Calculated properties

| crystal | space group | case | theory | remark | formation enthalpy [eV/atom] |
|---|---|---|---|---|---|
| scandium aluminate | P4/mbm, tetragonal | - | DFT-r2SCAN | - | -3.35 |
| Ga2TeSe | P3m1, trigonal | P3m1-ordered, unlike-pair fraction 17% | PET-OMat-S (machine-learned potential) | doubtful: it includes the strain energy of another functional's geometry | -0.44 |
| InGaSSe | P-6m2, hexagonal | - | r2SCAN+D3(BJ) | doubtful: it includes the strain energy of another functional's geometry | -0.68 |
| B4PSb3 | Amm2, orthorhombic | - | PET-OMat-S (machine-learned potential) | - | 0.29 |
| InGaSb2 | Cm, monoclinic | - | PET-MAD-S 1.6 (machine-learned potential) | - | -0.22 |
| ZnAl2PbO6 | P-6m2, hexagonal | - | DFT-PBE | - | -1.43 |
| Mo2VN3 | P-6 | - | PET-OMat-S (machine-learned potential) | - | -0.58 |
| gallium(II) sulfide | - | sheet | MACE-MPA-0 (machine-learned potential) | - | -0.66 |
| BiSbTe2 | P3m1, trigonal | - | r2SCAN+rVV10 | - | -0.16 |
| BaSrCuO3 | Imm2, orthorhombic | - | SevenNet-l3i5 (machine-learned potential) | - | -2.00 |
| Sr2OF2 | Cmmm, orthorhombic | - | SevenNet-l3i5 (machine-learned potential) | - | -3.21 |
| ZnAg3 | Cmmm, orthorhombic | - | PET-OMat-S (machine-learned potential) | - | -0.04 |
| SnGeSe2 | Cmc2_1, orthorhombic | - | rev-vdW-DF2 | - | -0.34 |
| Ga3Te2S | P-3m1, trigonal | P3m1-ordered, unlike-pair fraction 17% | SCAN | doubtful: it includes the strain energy of another functional's geometry | -0.20 |
| HfVS4 | P-3m1, trigonal | - | DFT (LDA) | doubtful: it includes the strain energy of another functional's geometry | -1.29 |
| In2Ga2PAs3 | R3m, rhombohedral | - | DFT-PBE | - | -0.28 |